Calculated properties

optB88-vdW on rev-vdW-DF2 geometries run on bare Cu(111) surface, ordered monolayer of the thiol C6H6S (R-SH → RS* + ½ H2, R = phenyl), 3.64 molecules per nm², 1 per cell (remark: not checked against measurements; without the metal adatoms that real thiolates bind) finished: reaction energy per molecule (from the uncoated surface and the gas, negative if favourable) = -1.51 eV